DFT results

## Sr3Pd4Sb4 (No. 47), Pd_Sb^{0} defect (10-fold site), 33-atom host supercell, chemical potentials taken from the elemental phases
rev-vdW-DF2 results
remark: doubtful: it includes the strain energy of another functional's geometry
formation energy: 1.23 eV

## WCr, (001) film, about 12 Å thick, with Mo for the outermost W
r2SCAN results
density of states within about 0.2 eV of the Fermi level: 0.830 states/eV per atom